| crystal | space group | case | functional | result |
|---|---|---|---|---|
| TiSnPtS₆ | P3m1 | using the NbSnPtS₆ cell parameters | r²SCAN+rVV10 | ⟨dNN⟩ 2.458 Å; ⟨d⟩ from the Ti site to its 6 NNs 2.451 Å |
| MgTiO3 | P4mm | on the lattice of MgHfO3 | r2SCAN | ⟨dNN⟩ 1.907 Å; ⟨d⟩ from the Ti site to its 5 NNs 1.968 Å |